DFT results

| Compound | Space group | Case | Functional | Remark | Result |
|---|---|---|---|---|---|
| tetragonal HgCdTe2 | P-4m2 | vacant Te site | DD-RSH-CAM | further charges may be stable | transition level above valence band (+2/0) 0.64 eV; transition level below conduction band (+2/0) 0.32 eV |
| AlAs | - | O–O defect pair (O_As–O_As) | DFT-r2SCAN | the host may rearrange around O_As–O_As(0) | metastable transition level above valence band (+1/0) 0.34 eV |
| 1T-HfS2 | P-3m1 | N on S's site | DFT-HSE06 | - | transition level above valence band (0/-1) 0.03 eV; transition level below conduction band (0/-1) 1.83 eV |
| trigonal Mn3Cr2Te8(10-11) surface | P-3m1 | outermost layer 2 Te, subsurface Mn2Cr | r2SCAN+rVV10 | - | work function 5.0 eV |
| orthorhombic ZnInGaO4(010) surface | Cmcm | outermost layer half a layer of In2O4, subsurface ZnGa, from the bulk band edges | DFT-HSE06 | - | ionization energy 7.7 eV |
| tetragonal Fe6GaAl(112) surface | P4/mmm | outermost layer Fe6GaAl, subsurface Fe6GaAl | DFT-r2SCAN | - | moment within spheres of topmost atoms (Fe) 2.81 μB |
| B11 TiAg | - | neutral vacant Ag site, Ag-rich limit | DFT-r2SCAN | - | formation energy 1.2 eV |
| monoclinic La4Al2O9 | P21/c | interstitial O | r2SCAN with HSE06 band edges | further charges may be stable | transition level above valence band (0/-2) 2.52 eV; transition level below conduction band (0/-2) 3.19 eV |
| 2H-MoS2 | P63/mmc | Ti at the Mo position | DFT-r2SCAN | - | transition level above valence band (0/-1) 0.08 eV; transition level above valence band (-1/-2) 0.44 eV |
| cubic FeSi64(110) surface | P-43m | outermost layer 16 Si, subsurface 16 Si and FeSi16 | DFT-r2SCAN | - | work function 4.9 eV |
| corundum-type Mg4Nb2O9 | - | Cl at the O position, Wyckoff site 12g, x = 0.03, y = 0.35, z = 0.92 | DFT-HSE06 | - | transition level above valence band (+1/0) 4.19 eV; transition level below conduction band (+1/0) 1.08 eV; transition level above valence band (0/-1) 4.48 eV; transition level below conduction band (0/-1) 0.79 eV |
| cubic BAs | - | C–Si defect pair (C_As–Si_B) | DFT-HSE06 | - | net spin moment (charge 0) 0 μB |